DFT results

crystal & symmetry & system & method & result \\
\hline
vacancy-ordered double perovskite Cs₂HfBr₆(111) surface & - & film 18.7 angstroms in thickness & r2SCAN+rVV10+SOC & IP 6.41 eV \\
InSbO3 & R-3 & sheet, 1 layer & r2SCAN meta-GGA & mh* (harmonic average over directions) 1.925 m_0 \\
Ta2NbW5 & P-4m2 & Ti substituting for Nb, 1 in 4 & DFT (PBEsol) & substitution energy 0.04 eV \\
trigonal Ba₂NiF₆(0001) surface & P3̄m1 & film 9.0 angstroms in thickness & DFT (PBEsol) & E_vac − E_CBM 2.25 eV \\
rock-salt InTe & - & Al-for-In substitution, substitution level 1/16 & HSE06 hybrid DFT & electronic density of states near the Fermi level (within about 0.4 eV) 0.393 states/eV per atom \\
trigonal CaIrSn & P31m & neutral Ir vacancy (next to 3 Ca and 6 Sn), 27-atom cell, chemical potentials of the pure elements & r2SCAN meta-GGA & ΔEf 1.72 eV \\
hexagonal HfZr₂N₃ & P6̄m2 & - & r2SCAN+SOC & electronic density of states near the Fermi level (within about 0.4 eV) 0.235 states/eV per atom \\
trigonal NbTi₂SiC₄(112̄0) surface & P3m1 & film 8.1 angstroms in thickness & DFT (PBEsol) & computed energy band gap 0.00 eV \\
fergusonite YNbO4 & C2/c & Mn substituting for Y, 1 in 4 & r2SCAN meta-GGA & net μ_spin per cell 4 Bohr magnetons; largest single-site spin moment (m_max) 3.755 Bohr magnetons \\
monoclinic SrLaO₄ & C2/m & - & SevenNet-l3i5 (machine-learned potential) & modulus of rigidity (Hill average) 24.15 GPa; isotropic Young's modulus in the Voigt–Reuss–Hill (VRH) scheme 63.43 GPa; Poisson's ratio (Voigt–Reuss–Hill average) 0.313; polycrystalline longitudinal elastic wave velocity vl 4.295 km s⁻¹; vt (polycrystal) 2.241 km s⁻¹; θD^el 291.9 K \\
tetragonal ScTiO & P4/nmm & - & DFT-LDA & electronic density of states near the Fermi level (within about 0.2 eV) 0.777 states/eV per atom \\
triclinic RbSe₃ & P1̄ & - & GW (G₀W₀@r2SCAN) & computed energy band gap 2.43 eV \\